First-principles data

PBE predicts that K2VMo5S6 (Pm) has a ratio of the highest to the intermediate plasma energy ħω_p of 9.9.
r2SCAN+rVV10 predicts that Y6C3I7 (Cm) has a ratio of the highest to the intermediate plasma energy ħω_p of 5.3.